First-principles data

[r²SCAN+rVV10] slab model of the orthorhombic Pca21 HfO2 (001) surface (free-standing, 12 cation layers), c-axis polarization, per 26 Å² cell: 1 extra F⁻ on the positive side, 1 F in place of O on the negative side (remark: not checked against measurements): mean cation Bader charge QB in cation layer 7 from the positively polarised surface = 2.66 e, mean cation Bader charge QB in cation layer 8 from the positively polarised surface = 2.66 e, mean cation Bader charge QB in cation layer 9 from the positively polarised surface = 2.66 e, mean cation Bader charge QB in cation layer 10 from the positively polarised surface = 2.66 e, mean cation Bader charge QB in cation layer 11 from the positively polarised surface = 2.66 e, mean cation Bader charge QB in cation layer 12 from the positively polarised surface = 2.64 e
[r²SCAN+rVV10] freestanding Hf0.5Zr0.5O2 membrane with (110) faces and 8 cation layers, derived from the monoclinic P21/c polymorph, ordering: alternating Hf/Zr planes, surface substitution: O → 2 F, substitutions per face per cell: 3, cell area: 38 Å² (remark: not checked against measurements): average Bader charge on the cations of cation plane 7, counting from the surface of higher vacuum energy = 2.72 e, average Bader charge on the cations of cation plane 8, counting from the surface of higher vacuum energy = 2.72 e
[r²SCAN+rVV10] free-standing ZrO2 slab (parent phase: tetragonal P42/nmc, orientation: (112), cation layers: 8), hkl in the 3.6 × 3.6 × 5.2 Å cell setting, 1 NH3/37 Å² adsorbed on each face (remark: not checked against measurements; it may have no barrier to the lower form; sensitive to the arrangement of H; only metastable): average Bader charge on the cations of cation plane 7, counting from the surface of higher vacuum energy = 2.67 e, average Bader charge on the cations of cation plane 8, counting from the surface of higher vacuum energy = 2.63 e
[r²SCAN+rVV10] a free-standing (0001) film of 10 cation layers cut from wurtzite (P63mc) GaN, bare (remark: not checked against measurements; the relaxation didn't fully converge): mean cation Bader charge QB in cation layer 7 from the positively polarised surface = 1.62 e, mean cation Bader charge QB in cation layer 8 from the positively polarised surface = 1.63 e, mean cation Bader charge QB in cation layer 9 from the positively polarised surface = 1.64 e, mean cation Bader charge QB in cation layer 10 from the positively polarised surface = 1.65 e